Simulation summary

compound; space group; system; theory; result
C3Ge2; R-3m; at 4.5 GPa; rVV10; volume 11.1 Å³ per atom
ordered NbW0.5Mo0.5; Pmm2; at 16 GPa; RPBE; N(E) within ~0.2 eV of EF 0.556 states/eV per atom